First-principles data

We ran DFT-r2SCAN on monoclinic double perovskite Sr2YNbO6 and found that its rms displacement along one axis at 298 K (Sr) is 0.088 Å, its rms displacement along one axis at 298 K (Y) is 0.064 Å, its rms displacement along one axis at 298 K (Nb) is 0.058 Å and its rms displacement along one axis at 298 K (O) is 0.092 Å. We ran r2SCAN+rVV10 on W3MoSe8 (P-6m2) and found that its thermal pressure at 300 K (a) is 1.7 MPa/K, its thermal pressure at 300 K (b) is 1.7 MPa/K and its thermal pressure at 300 K (c) is 0.61 MPa/K. When Ba3ErRu2O9 (P63/mmc) is calculated with r2SCAN and HSE06, the electronic permittivity is 5.62, the ionic permittivity is 18.0, the refractive index is 2.37, the birefringence is 0.521, the reflectance below the gap is 0.165 and the electronic polarisability is 31.3 Å³ per formula unit. We ran PBEsol with spin–orbit coupling on Sr2Pb3 (P4/mbm) and found that its highest phonon energy is 16 meV. When p-type carriers in fluorite-type RaF2 is calculated with r2SCAN with spin–orbit coupling (remark: The holes are so heavy that they may hop rather than move in bands, which the calculation assumes), the Seebeck coefficient at 900 K (doping 1e+18 per cm³) is 913 μV/K, the Seebeck coefficient at 900 K (doping 1e+19 per cm³) is 715 μV/K, the Seebeck coefficient at 900 K (doping 1e+20 per cm³) is 516 μV/K and the Seebeck coefficient at 900 K (doping 1e+21 per cm³) is 318 μV/K. We ran DFT-r2SCAN on HfFeIrAl (F-43m) and found that its mean longitudinal polar phonon is 33 meV. We ran DFT-r2SCAN on La2Rh3Si5 (Ibam) and found that its rms displacement along one axis at 0 K (La) is 0.033 Å, its rms displacement along one axis at 0 K (Rh) is 0.036 Å and its rms displacement along one axis at 0 K (Si) is 0.050 Å. When YScCr2O6 (R3) is calculated with r2SCAN+U and HSE06, the electronic permittivity is 4.59, the ionic permittivity is 9.60, the refractive index is 2.14, the birefringence is 0.043, the reflectance below the gap is 0.132 and the electronic polarisability is 14.2 Å³ per formula unit. When Ba2CoF6 (Cmce) (at 300 K) is calculated with r2SCAN+U, the frequency below which heat is carried in 100 nm grains (50%) is 52 cm-1 and the frequency below which heat is carried in 100 nm grains (90%) is 131 cm-1. When MgNiFe4O8 (C2/m) is calculated with r2SCAN+U, the rms displacement along one axis at 298 K (Mg) is 0.069 Å, the rms displacement along one axis at 298 K (Ni) is 0.064 Å, the rms displacement along one axis at 298 K (Fe) is 0.063 Å and the rms displacement along one axis at 298 K (O) is 0.070 Å. When pekovite (SrSi2B2O8) (at 600 K) is calculated with DFT-r2SCAN, the lattice thermal conductivity within one 100 nm grain (a) is 2.4 W/(m K), the lattice thermal conductivity within one 100 nm grain (b) is 3.2 W/(m K) and the lattice thermal conductivity within one 100 nm grain (c) is 2.7 W/(m K). When CuBS2 (P21) is calculated with DFT-r2SCAN (remark: signs depend on the cell's orientation), the electrons' part of the Pockels coefficient (r61) is -4.46 pm/V, the electrons' part of the Pockels coefficient (r12) is -4.53 pm/V, the electrons' part of the Pockels coefficient (r22) is 3.05 pm/V, the electrons' part of the Pockels coefficient (r43) is -2.52 pm/V, the electrons' part of the Pockels coefficient (r63) is 1.16 pm/V and the electrons' part of the Pockels coefficient (r32) is -2.16 pm/V. We ran HSE06 with spin–orbit coupling on p-type carriers in NbOI3 (C2) and found that its Seebeck coefficient at 900 K (doping 1e+18 per cm³) is 692 μV/K, its Seebeck coefficient at 900 K (doping 1e+19 per cm³) is 496 μV/K, its Seebeck coefficient at 900 K (doping 1e+20 per cm³) is 298 μV/K and its Seebeck coefficient at 900 K (doping 1e+21 per cm³) is 106 μV/K. We ran DFT-r2SCAN on Ba3AgSbO6 (R-3c) and found that its rms displacement at 298 K (Ag, c) is 0.077 Å, its rms displacement at 298 K (Ag, perpendicular to c) is 0.167 Å, its rms displacement at 298 K (Ba, c) is 0.088 Å, its rms displacement at 298 K (Ba, perpendicular to c) is 0.086 Å, its rms displacement at 298 K (Sb, c) is 0.064 Å and its rms displacement at 298 K (Sb, perpendicular to c) is 0.067 Å. We ran r2SCAN+rVV10 and r2SCAN on Au3VSe4 (P-43m) (remark: signs depend on the cell's orientation) and found that its piezoelectric stress coefficient (e14) is -0.20 C/m². When NiMn4O8 (C2/m) is calculated with DFT-HSE06, the electronic permittivity is 5.30, the refractive index is 2.30, the birefringence is 0.673, the reflectance below the gap is 0.156 and the electronic polarisability is 20.5 Å³ per formula unit.